Simulation summary

When AlPd$_2$Y$_3$ [P4/mmm] is calculated with HSE06, the electronic density of states near the Fermi level (within about 0.2 eV) is 0.501 states/eV per atom.